## BLiS₂ [I4̄2d, No. 122]
LDA results
elastic stiffness constant C33: 87.86 GPa
elastic stiffness constant C44: 60.14 GPa
maximum phonon frequency at Γ (simulation cell): 705.7 cm⁻¹
median energy of optical transitions: 6.612 eV
ν (Hill average): 0.292
longitudinal wave velocity of the polycrystalline aggregate: 7.330 km/s